Calculated properties

GST124 in R3m was studied in rev-vdW-DF2, where its lattice constant a equals 4.283 Å and its unit-cell parameter c equals 41.20 Å. niningerite (magnesium sulphide) was studied in r2SCAN meta-GGA, where its direction-averaged hole mass mh (harmonic mean) equals 0.527 m_0 and its highest Γ-point phonon frequency of the simulation cell equals 309.5 1/cm. Within BLYP, the (100) facet of CrMnB8 in C2/m (10.8-Å-thick slab) is found to have a work function φ of 5.00 eV. Within PW91, antiperovskite Rb3AuO in Pm-3m is found to have a calculated band gap of 0.20 eV.